DFT results

When zinc blende Ga0.75Sc0.25N with Y on 16.7% of the cation sites (stress-free, one quasi-random Ga28Sc12Y8N48 cell) is calculated with r²SCAN (remark: not checked against measurements), the lattice parameter a is 4.717 angstrom. We ran r2SCAN+rVV10 on magnesium- and silicon-codoped wurtzite GaN, with 25% and 25% of cation sites occupied, respectively (relaxed lattice parameters and positions (zero stress), one Ga24Mg12Si12N48 SQS, no configurational averaging) (remark: not checked against measurements) and found that its lattice parameter a is 3.160 angstrom and its cell length c is 5.088 angstrom. When magnesium and tin co-doped AlN, rocksalt phase, at 12.5% and 12.5% of the cation sites, respectively (relaxed lattice parameters and positions (zero stress), one Al36Mg6Sn6N48 SQS, no configurational averaging) is calculated with LDA (remark: not checked against measurements), the lattice parameter a is 4.126 angstrom. When gadolinium-doped Al0.67Sc0.33N, hexagonal BN-like polymorph with planarity enforced, 2.08% cation-site doping (relaxed lattice parameters and positions (zero stress), one Al31Sc16GdN48 SQS, no configurational averaging) is calculated with r2SCAN+rVV10 (remark: not checked against measurements), the lattice parameter a is 3.447 angstrom and the cell length c is 4.300 angstrom.